DFT results

Q: What does LDA give for Zr6In3CAs2 in Cm, no. 8?
A: The volume is 20.2 Å³/atom.